First-principles data

| formula | system | theory | remark | energy difference between final and initial states, E_f − Ei [eV] |
|---|---|---|---|---|
| a Si dangling bond (backed by three O) near the interface of SiO2 on the polar faces of 4H-SiC | 4.6 Å into the amorphous SiO2 from interface 1, the Si face, (0001), of 4H-SiC against SiO2, total charge 0, reaction: Si• + H2O → Si-OH + H | r2SCAN+rVV10 | one path at one site in one model; not checked against measurements | -0.49 |
| V_O near the orthorhombic Hf0.5Zr0.5O2(100)/amorphous SiO2 interface | 5.0 Å into the amorphous SiO2 from interface 1, total charge 0, reaction: Si-Si + H2O → Si-OH + H-Si | r2SCAN meta-GGA | one path at one site in one model; may include a change elsewhere in the stack; the products have a lower arrangement; the start differs between HSE06 and r2SCAN; not checked against measurements | -1.28 |
| V_O defect in the interface region of a-SiO2 on a-InGaZnO4 | 0.7 Å into the amorphous InGaZnO4 from interface 2, total charge +1, reaction: H in the O vacancy → the vacancy + H on a nearby anion | HSE06 hybrid DFT | one path at one site in one model; the reactants have a lower arrangement; the products have a lower arrangement; not checked against measurements | 0.33 |
| an O vacancy near the interface of amorphous Al2O3 on bixbyite In2O3(001) | 0.1 Å into the bixbyite In2O3 from interface 2, total charge 0, reaction: the O vacancy + H2 → 2 H on its cations | HSE06 hybrid DFT | one path at one site in one model; may include a change elsewhere in the stack; not checked against measurements | -0.55 |
| V_O defect in the interface region of a-Al2O3 on a-SiO2 | 6.1 Å into the amorphous SiO2 from interface 1, total charge 0, reaction: among the atoms of Si-Si + H2, a step that breaks H-H and forms Si-H and Si-H | HSE06 hybrid DFT | one path at one site in one model; may include a change elsewhere in the stack; not checked against measurements | -3.00 |
| a Si dangling bond (backed by one Ge, one O and one Si) near the interface of HfO2/SiO2 on Si0.75Ge0.25(001) strained to Si | 0.6 Å into the Si0.75Ge0.25 from interface 1, the upper (001) face of Si0.75Ge0.25 against SiO2, total charge 0, reaction: Si-H + HF → Si-F + H2 | HISS | one path at one site in one model; not checked against measurements | -1.59 |
| threefold-coordinated N with a dangling bond (bonded to two Ga and one Al) near Si3N4/Al0.25Ga0.75N interfaces on polar Al0.25Ga0.75N faces | 0.9 Å into the Al0.25Ga0.75N from interface 2, the N face, (000-1), of Al0.25Ga0.75N against Si3N4, total charge 0, reaction: N• + H2 → N-H + H | LC-ωPBE | one path at one site in one model; the released atom ends up bonded, not free; an end point may not be fully relaxed; the path dips below its end; not checked against measurements | -0.56 |
| C dangling bond back-bonded to three Si atoms near the Al2O3/4H-SiC(0001) interface | 0.9 Å into the 4H-SiC from interface 2, the C face, (000-1), of 4H-SiC against Al2O3, total charge 0, reaction: C• + H2 → C-H + H | r2SCAN meta-GGA | one path at one site in one model; the released atom ends up bonded, not free; the start is hardly a minimum; the products have a lower arrangement; the same calculation in HSE06 missed its lab check | -0.27 |
| a regular Hf-O bond near the interface of amorphous HfO2 on amorphous InGa3Zn2O8 | 3.0 Å into the amorphous HfO2 from interface 1, total charge 0, reaction: Hf-O + H2 → Hf-H + H-O | HISS | one path at one site in one model; the reactants have a lower arrangement; the products have a lower arrangement; not checked against measurements | 0.07 |
| Si3≡Si• dangling bond near the Si2N2O/Si(001) interface | 1.0 Å into the Si from interface 2, total charge 0, reaction: Si• + HF → Si-F + H | r2SCAN meta-GGA | one path at one site in one model; the released atom ends up bonded, not free; not checked against measurements | -0.58 |
| regular Hf-O bond near the interface of HfO2 on Si(001) | 1.7 Å into the amorphous HfO2 from interface 1, the upper (001) face of Si against HfO2, total charge 0, reaction: among the atoms of Hf-O + H2, a step that breaks Si-O and H-H and forms Si-H, O-Hf and O-H | RPBE | one path at one site in one model; an end point may not be fully relaxed; the path dips below its start; not checked against measurements | 1.32 |
| silicon dangling bond back-bonded to three nitrogen atoms near the interface of Si3N4 on polar GaN faces | 5.1 Å into the amorphous Si3N4 from interface 2, the N face, (000-1), of GaN against Si3N4, total charge 0, reaction: among the atoms of Si-H + NH3, a step that breaks Si-H, Si-H and N-H and forms Si-H, Si-H and H-N | HISS | one path at one site in one model; not checked against measurements | 0.00 |
| V_O defect in the interface region of a-HfO2 on a-InGaZnO4 | 2.0 Å into the amorphous InGaZnO4 from interface 2, total charge +2, reaction: H in the O vacancy + H on a nearby anion → the vacancy + H2 | HISS | one path at one site in one model; an end point may not be fully relaxed; may include a change elsewhere in the stack; the path dips below its start; not checked against measurements | 0.24 |
| V_O defect in the interface region of a-HfO2 on a-In2O3 | 1.0 Å into the amorphous HfO2 from interface 1, total charge 0, reaction: the O vacancy + H2 → 2 H on its cations | r2SCAN meta-GGA | one path at one site in one model; an end point may not be fully relaxed; may include a change elsewhere in the stack; the path dips below its end; not checked against measurements | -1.12 |
| V_O defect in the interface region of a-HfO2 on a-InGaZn4O7 | 0.6 Å into the amorphous InGaZn4O7 from interface 1, total charge 0, reaction: the O vacancy + H2 → 2 H on its cations | HISS | one path at one site in one model; the H2 is bound to the site; the reactants have a lower arrangement; the products have a lower arrangement; not checked against measurements | -1.43 |
| defect-free O site near the all-amorphous interface of HfO2 on In3GaZn2O8 | 3.4 Å into the amorphous HfO2 from interface 1, total charge +1, reaction: among the atoms of O-H, a step that breaks O-H and forms Zn-O and O-H | r2SCAN meta-GGA | one path at one site in one model; may include a change elsewhere in the stack; not checked against measurements | -0.03 |
| a Si dangling bond (backed by two N and one O) near the interface of Si4O5N2 on Si(001) | 1.9 Å into the amorphous Si4O5N2 from interface 1, total charge 0, reaction: Si• + H2O → Si-OH + H | LC-ωPBE | one path at one site in one model; an end point may not be fully relaxed; the path dips below its start; not checked against measurements | -0.14 |
| Si(110)/SiO2 interface | Si dangling bond (backed by three Si, a centre of the Pb family) near the interface, 0.9 Å into the Si from interface 1, total charge 0, reaction: Si• + NH3 → Si-NH2 + H | RPBE | one path at one site in one model; the released atom ends up bonded, not free; an end point may not be fully relaxed; the path dips below its start; not checked against measurements | 0.19 |
| Si dangling bond back-bonded to two Si and one O near the Al2O3/Si(001) interface | 0.6 Å into the Si from interface 1, the upper (001) face of Si against Al2O3, total charge 0, reaction: Si• + HF → Si-F + H | LC-ωPBE | one path at one site in one model; the released atom ends up bonded, not free; not checked against measurements | -0.25 |
| V_O defect in the interface region of a-Al2O3 on a-InGa3Zn2O8 | 5.2 Å into the amorphous Al2O3 from interface 1, total charge +2, reaction: H in the O vacancy + H on a nearby anion → the vacancy + H2 | HSE06 hybrid DFT | one path at one site in one model; the H2 is bound to the site; the reactants have a lower arrangement; the products have a lower arrangement; not checked against measurements | 1.05 |
| V_O defect in the interface region of a-Al2O3 on a-InGaZnO4 | 0.2 Å into the amorphous InGaZnO4 from interface 1, total charge 0, reaction: the O vacancy + H2 → 2 H on its cations | HSE06 hybrid DFT | one path at one site in one model; not checked against measurements | 0.40 |
| As dangling bond (back-bonds to one As, one Ga and one In) near Al2O3 on In0.5Ga0.5As(001) with an As-terminated surface | 1.4 Å into the In0.5Ga0.5As from interface 2, the lower As-terminated (001) face of In0.5Ga0.5As against Al2O3, total charge 0, reaction: As• + H2 → As-H + H | LC-ωPBE | one path at one site in one model; the dangling bond's spin starts on another atom; the released atom ends up bonded, not free; the end is hardly a minimum; not checked against measurements | 0.39 |
| V_O near the orthorhombic HfO2(100)/amorphous SiO2 interface | 0.7 Å into the orthorhombic HfO2 from interface 1, total charge 0, reaction: among the atoms of the O vacancy + H2, a step that breaks O-Si and forms Hf-O and Hf-H | HISS | one path at one site in one model; the start was held apart, and is no minimum; not checked against measurements | -1.26 |
| a Ge dangling bond (backed by three Ge) near the interface of GeO2 on Ge(001) | 0.9 Å into the Ge from interface 1, total charge 0, reaction: Ge• + HF → Ge-F + H | r2SCAN meta-GGA | one path at one site in one model; may include a change elsewhere in the stack; the end is hardly a minimum; not checked against measurements | 1.83 |